Simulation summary

We ran HSE06 on a C atom (bonded to 1 H at 1.10 Å and 3 Si at 1.87 to 1.88 Å; 0.2 Å into the 4H-SiC from the interface) in a stack of SiO2 layer on the 4H-SiC(1-100) surface (remark: one small model of the interface) and found that its intrinsic-atomic-orbital (IAO) charge of C (ground state) is -1.03 e.